formula, symmetry, case, method, remark, result
Ir3Co, "Pm-3m, cubic", using the Ir3Rh cell parameters, rSCAN, -, density of states within about 0.2 eV of the Fermi level 1.015 states/eV per atom; spin polarisation near the Fermi level -8.17 %; largest spin moment on one atom 2.050 μB
Al5P3Sb2, R3m, "-4.5% biaxial strain in the (10-10) plane, other dimensions held", PET-OMat-S (machine-learned potential), without LO-TO splitting, top optical phonon 471 cm⁻¹
MgBe2ZnSeS3, "Cm, monoclinic", -, r²SCAN, -, mean distance from Se to its 4 nearest neighbours 2.350 Å; mean distance from S to its 4 nearest neighbours 2.268 Å
Ta2Al3Co3, "C222, orthorhombic", -, optB86b-vdW, doubtful: it includes the strain energy of another functional's geometry, energy of formation -0.15 eV per atom
CaSc2TiO6, "R-3, rhombohedral", -, SevenNet-0 (machine-learned potential), -, shear modulus (Hill average) 53.29 GPa; Young's modulus (Hill average) 134.6 GPa; elastic constant C11 253.3 GPa; elastic constant C12 95.71 GPa; elastic constant C13 35.73 GPa; elastic constant C33 108.1 GPa
TiPdS2, "P-6m2, hexagonal", -, RPA@r²SCAN, doubtful: it includes the strain energy of another functional's geometry, energy of formation -1.00 eV per atom
Ga2AsSb, "Pmn21, orthorhombic", -, GGA-PBEsol, -, energy of formation -0.20 eV per atom
Sb2B3P4As, "R3m, rhombohedral", -, r²SCAN+D3(BJ), -, volume 17.7 Å³ per atom